{"compound": "RhSi contact on Ge(110)", "method": "r2SCAN with HSE06 band edges", "Ec − EF at the interface [eV]": 0.665, "EF − Ev at the interface [eV]": -0.0119}